crystal; system; theory; remark; result
H-Si(111) surface; "reaction SiHCl3(g) + H* → SiHCl2* + HCl(g) (exchange with a surface group; the two bonds swap partners) at a surface Si atom, 1.15 nm² cell"; transition-state theory on HSE06-D3(BJ)//r²SCAN+rVV10 with a ωB97M-V cluster correction; not checked against measurements; "log10 of the reaction rate per free site (s⁻¹) from the gas phase at 1 Torr and 400 °C -14.4; log10 of the reaction rate per free site (s⁻¹) from the gas phase at 1 Torr and 600 °C -10.7; log10 of the reaction rate per free site (s⁻¹) from the gas phase at 1 Torr and 800 °C -8.2; log10 of the reaction rate per free site (s⁻¹) from the gas phase at 1 Torr and 1000 °C -6.6; log10 k for the surface reaction of the adsorbed reactant (k in s⁻¹, 400 °C) -5.7; log10 k for the surface reaction of the adsorbed reactant (k in s⁻¹, 600 °C) -1.6"
interstitial Mg in a-Si:H with 10 at.% H; Fermi level at mid-gap; PBEsol on r²SCAN geometries; "not checked against measurements; a learned potential made the glass; no lower charge was tried"; thermodynamically stable charge state 0.00 e